compound & symmetry & method & remark & net magnetic moment [μB/atom] \\
\hline
Ta6Fe2Ni intermetallic & I4/mcm, no. 140 & r²SCAN & - & 0.00 \\
FeNiBe2 intermetallic & P4/mmm, no. 123 & r²SCAN & - & 0.53 \\
potassium manganese scandium fluoride KMnScF6 & P4/nmm, no. 129 & r2SCAN+U & the magnetic order is undecided & 0.56 \\
Ba3TeS2 & P-3m1, no. 164 & r2SCAN+rVV10 & - & 0.00 \\
Rb3AgSn4 intermetallic & Pmmn, no. 59 & GGA-PBE & - & 0.00 \\
K2AgF6 & I4/mmm & r²SCAN & - & 0.00 \\
TmMg3TlPb3 intermetallic & R-3m, no. 166 & r²SCAN & 4f moments left out & 0.00 \\
tetragonal PbSnF4 & P4/nmm & HSE & - & 0.00 \\
rubidium lithium aluminum fluoride Rb2LiAlF6 & Fm-3m, no. 225 & HSE & - & 0.00 \\
V11Ga5 intermetallic & I422, no. 97 & GGA-PBE & - & 0.00 \\
Li4Cu2Se3 & P-3m1 & r2SCANh & - & 0.00 \\
lithium manganese chloride Li2MnCl5 & I4/m, no. 87 & r2SCAN+U+rVV10 & - & 0.00 \\
silver tin telluride Ag2SnTe3 & Cmc21, no. 36 & HSE & - & 0.00 \\
LuPtSn intermetallic & P-62m, no. 189 & r²SCAN & - & 0.00 \\
LaPd2Al3 intermetallic & P6/mmm, no. 191 & GGA-PBEsol & - & 0.00 \\
lithium magnesium sulfide Li2MgS2 & P42/mcm, no. 132 & r²SCAN & - & 0.00 \\